First-principles data

## Sr2NiAuAl4 [Amm2], -3% biaxial strain in the (001) plane
MGGAC results
D(E) averaged from about 0.2 eV below to about 0.2 eV above EF: 0.435 states/eV per atom